Computed values

Ru(0001) at a terrace loading of 8.9 F/nm², etch step *RuF3 + *F → RuF4(g) (the Ru is an adatom, and takes F from the terrace), surface area of 1.01 nm² per cell
functional: r²SCAN+rVV10
Ru-F distance at the transition state (a bond that the reaction forms): 2.44 Å
Ru-F distance at the transition state (a bond that the reaction breaks): 2.62 Å
lower bound on the transition state's imaginary frequency: 96 cm-1